Simulation summary

[r²SCAN] In5GaP3As3 (Pm), Mg_{In} (site 2 of 5), 1 in 10: substitutional energy = 0.12 eV
[HSE] delta′-Ti2N (I41/amd), Zr substituting for Ti, 1 in 20: substitutional energy = 0.46 eV
[GGA-PBEsol] La2Ir4CuP3 (P-4m2), Lu_{La}, 1 in 6: substitutional energy = 0.34 eV
[PET-MAD-S 1.6 (machine-learned potential)] silver gallium telluride (P-4m2), Pb_{Ag}, 1 in 8: substitutional energy = 0.62 eV
[r²SCAN] Cr3Si-type V3Ge, Nb_{Ge}, 1 in 8: substitutional energy = 1.69 eV
[BLYP] RuSeTe (P2_1/c), Bi_{Te}, 1 in 8 (remark: doubtful: it includes the strain energy of another functional's geometry): substitutional energy = 0.70 eV
[r²SCAN] Sc3InGaN5 (R3m), Sn_{In}, 1 in 4: substitutional energy = 0.61 eV
[r2SCAN+rVV10] SnSb2Te4 (R-3m), Na substituting for Sb, 1 in 8: substitutional energy = -1.18 eV